Calculated properties

formula & symmetry & theory & computed band gap [eV] & measured \\
\hline
In1 Ni2 O6 Rh1 & R3, #146 & r2SCAN meta-GGA & 0.00 & - \\
Mg7HgCd16Zn8O32 & C2/m & r²SCANh & 1.39 & - \\
F4 In1 O2 Sb1 & P2$_1$/c, #14 & HSE06 hybrid DFT & 2.56 & - \\
Ac1 Cl1 O4 W1 & P2$_1$/c, #14 & DD-r²SCANH with spin-orbit coupling & 6.24 & - \\
Ba1 O1 & Cmcm, #63 & r2SCAN meta-GGA & 2.98 & Ba1 O1 (NaCl structure, Fm-3m): band gap 3.98 eV (2 K, direct, at X) \\
Al1 F6 Rb1 Zn1 & Pnma, #62 & DD-RSH-CAM with spin-orbit coupling & 12.39 & - \\
Ca3GeSe2S2 & Cm & G0W0 with spin-orbit coupling & 1.92 & - \\
C3 Nb1 Zr2 & P6$_3$/mmc, #194 & r2SCAN meta-GGA & 0.00 & - \\
Hf1 P4 Si2 & R3m, #160 & HSE06 hybrid DFT & 0.61 & - \\
Fr1 Ga1 Te2 & I4/mcm, #140 & r²SCAN+rVV10 & 1.22 & - \\
As1 Mg3 N1 & Pnma, #62 & HSE06 hybrid DFT & 2.28 & - \\
Cd1 Hg2 Se1 Te2 & Cmc2$_1$, #36 & HSE06 hybrid DFT & 0.48 & - \\
Rb8Hg4InSn2VTe16 & P-42m & HSE06 hybrid DFT & 1.26 & - \\
N2 O3 Sr2 Y3 & I4/mmm, #139 & r²SCAN+rVV10 & 0.00 & - \\
Ca1 O6 Te1 Zr1 & P312, #149 & HSE06 hybrid DFT & 4.56 & - \\
BiSc2SbO8 & Imm2 & an optimally tuned hybrid with spin-orbit coupling & 2.47 & - \\